First-principles data

Formula, System, Method, Remark, Result
"AbbA CbbC-stacked GaSe-type Ga₂SeTe bilayer, upper layer Te-Ga-Ga-Se and lower layer Se-Ga-Ga-Te from the bottom", "bottom-up stacking notation, uppercase anions", HSE06 on r²SCAN+rVV10 geometries, not checked against measurements, calculated energy band gap 1.88 eV
clean Mo(110) surface, "Hf atom (bonded to 4 O, and to Mo of the surface) of intact adsorbed Hf(OEt)4, surface concentration Γ = 0.65 nm⁻²", RPBE ΔSCF on r²SCAN+rVV10 geometries, not checked against measurements; less sure for a transition metal in a compound, "core-level Hf 4f7/2 binding-energy shift (relative to Hf bonded to 4 O in gaseous Hf(OEt)4, after adding the adsorbate-free surface's work function) -1.52 eV"
reaction Cu(P(CH3)3)(Cp)* → Cu(Cp)* + P(CH3)3* on Al/Cu-terminated θ-CuAl2(101), -, r²SCAN+rVV10//rev-vdW-DF2, the same calculation in rev-vdW-DF2 missed its lab check; a bond is so stretched that an adsorbate may be little more than its pieces, activation barrier relative to the adsorbed reactant 0.66 eV
unmodified ZrO₂(1̄11) in the monoclinic phase, "ordered monolayer of the phosphonic acid C12H24F3O3P (R-PO(OH)2 → RPO3H* + H*, R = 12,12,12-trifluorododecyl, H* on a surface anion), coverage 2.25 molecules nm⁻², 1 per surface cell", rev-vdW-DF2, "this kind of calculation missed its lab check; such tilts were far too large; protons moved, so the layer isn't quite the equation's product", angle between the chain axis and the surface normal 67 degrees
Si(NCO)₃⁻ formation through loss of neutral NCO in DEA to gaseous Si(NCO)₄, -, CCSD(T)//ωB97X-D3(BJ), not checked against measurements, thermodynamic energy threshold E_thr at 0 K 2.43 eV
aluminum nitride, "Hf_Al–Be_Al pair, charge 0, atom: Hf with 5 N at 2.00 to 2.77 Å, part of the defect", r²SCAN ΔSCF, "such values missed their lab check, which had only other elements; the frozen core may make Hf's shifts 10 to 20% too large", Hf 4f BE shift referenced to the hafnium-on-aluminum defect with charge +1 -0.63 eV; Hf 4f initial-state CLS vs. Hf_Al (q = +1) -0.62 eV; final-state screening term in ΔEB(Hf 4f) relative to Hf_Al(q = +1) -0.01 eV
short-circuited TiN(111)/ZrO₂(001)/TiN(111) capacitor with a polar Pca2_1 film and Ti-terminated electrodes, "8 cation planes thick, rock-salt TiN strained to fit the film, abrupt single-domain model, polarization counted from cubic fluorite, with 1/2 O removed and 1/2 F added for each outermost cation at its top interface, polarized toward the top interface, at the interface that the polarization points toward", r²SCAN+rVV10, not checked against measurements; the film reconstructed here, max. height of film O above the film's terminating cation layer 1.41 Å
"indium gallium oxide (amorphous, 1 In per 1 Ga)", "O atom (bonded to 2 In and 1 Ga; 2.67 Å from the defect) at an O vacancy holding two H (charge +2; as one H on metal and a hydroxyl; the missing O was bonded to 3 In and 1 Ga; nearest metals In at 2.0 Å, In at 2.2 Å, Ga at 2.4 Å, In at 2.8 Å and In at 3.8 Å)", r2SCAN, such values missed their lab check; a learned potential made the glass, ¹⁷O C_Q 4.97 MHz; asymmetry parameter η of the electric field gradient tensor 0.58